{"compound": "WAlO4", "space_group": "C2/m, monoclinic", "method": "HSE06", "formation energy [eV per atom]": -2.54}
{"compound": "HfTi2Ge2", "space_group": "P4/mbm", "method": "r²SCAN", "formation energy [eV per atom]": -0.70}